{"compound": "antipolar orthorhombic (Pbca) Hf0.5Zr0.5O2 with Ca on 6.25% of the cation sites and Ta on 12.5% of the cation sites", "system": "stress-free, one quasi-random Hf13Zr13Ta4Ca2O64 cell", "method": "r²SCAN+rVV10", "cell volume divided by the number of cation sites [Å^3]": 33.24}
{"compound": "polar orthorhombic (Pca21) Hf0.75Zr0.25O2 with Ga on 6.25% of the cation sites and compensating vacancies on 1.56% of the O sites", "system": "stress-free, one quasi-random Hf23Zr7Ga2O63 cell, uniform polarization reversal with oxygen crossing the cation planes, through Pbcm", "method": "r²SCAN+rVV10", "volume per cation at the transition state [Å^3]": 32.33, "calculated energy band gap (at the transition state) [eV]": 3.8}
{"compound": "Sc/W co-substituted Pca2₁ Hf0.5Zr0.5O2 (Sc on 12.5% of cation sites, W on 6.25% of cation sites)", "system": "stress-free, one quasi-random Hf13Zr13Sc4W2O64 cell, lowest unconstrained path found for polarization reversal in 32 formula units", "method": "r²SCAN+rVV10", "volume per cation at the transition state [Å^3]": 33.58, "calculated energy band gap (at the transition state) [eV]": 3.2}
{"compound": "(Zn, Hf)-codoped w-AlN with Zn on 16.7% and Hf on 16.7% of cation sites", "system": "(0001) film at +3% biaxial strain, one quasi-random Al32Zn8Hf8N48 cell, uniform polarization reversal through the layered hexagonal structure", "method": "r²SCAN+rVV10", "volume per cation at the transition state [Å^3]": 21.09, "c/a at the transition state": 1.343, "calculated energy band gap (at the transition state) [eV]": 1.1}
{"compound": "vacancy-compensated Gd-doped Pca2₁ HfO2, Gd on 6.25% of cation sites and vacancies on 1.56% of O sites", "system": "(001) film at +2% biaxial strain, one quasi-random Hf30Gd2O63 cell, lowest unconstrained path found for polarization reversal in 32 formula units", "method": "r²SCAN+rVV10", "remark": "4f levels left out", "volume per cation at the transition state [Å^3]": 34.61, "calculated energy band gap (at the transition state) [eV]": 4.0}
{"compound": "ZrO2, polar orthorhombic phase (Pca21)", "system": "(011) film at -1% biaxial strain, uniform polarization reversal with the polar and spacer layers swapping roles", "method": "r²SCAN+rVV10", "volume per cation at the transition state [Å^3]": 33.70, "calculated energy band gap (at the transition state) [eV]": 4.7}
{"compound": "(Li, Hf)-codoped w-AlN with Li on 2.08% and Hf on 4.17% of cation sites", "system": "stress-free, one quasi-random Al45Hf2LiN48 cell, uniform polarization reversal through the layered hexagonal structure", "method": "r²SCAN+rVV10", "volume per cation at the transition state [Å^3]": 19.99, "c/a at the transition state": 1.302, "calculated energy band gap (at the transition state) [eV]": 3.6}
{"compound": "zinc blende AlN with Be on 8.33% of the cation sites and Hf on 8.33% of the cation sites", "system": "stress-free, one quasi-random Al40Be4Hf4N48 cell", "method": "r²SCAN+rVV10", "cell volume divided by the number of cation sites [Å^3]": 21.10}